First-principles data

ordered Mg0.125Hg0.25Zn0.625S (No. 156) was studied in PBEsol, where its incompressibility equals 69 GPa.